Computed values

[DFT-r2SCAN] (001) BaSr₂Pd surface (Cmcm, #63), film thickness 15.5 Å: mean nearest-neighbor separation = 3.190 Å, slab thickness d between the centres of the outermost atoms = 14.23 Å, minimum atomic pair distance r_min = 3.134 Å
[DFT-HSE06] (001) Ag₄SiO₄ surface (P4₂/n, #86), film thickness 9.3 Å: mean nearest-neighbor separation = 1.857 Å, slab thickness d between the centres of the outermost atoms = 9.128 Å, minimum atomic pair distance r_min = 1.612 Å
[DFT-PBEsol] (10-10) Mn₅Rh surface (P-62m, #189), film thickness 15.1 Å: mean nearest-neighbor separation = 2.380 Å, slab thickness d between the centres of the outermost atoms = 13.53 Å, minimum atomic pair distance r_min = 2.199 Å
[DFT-r2SCAN] (010) Mo₃Ag surface (Cmmm, #65), film thickness 8.7 Å: mean nearest-neighbor separation = 2.614 Å, slab thickness d between the centres of the outermost atoms = 6.875 Å, minimum atomic pair distance r_min = 2.504 Å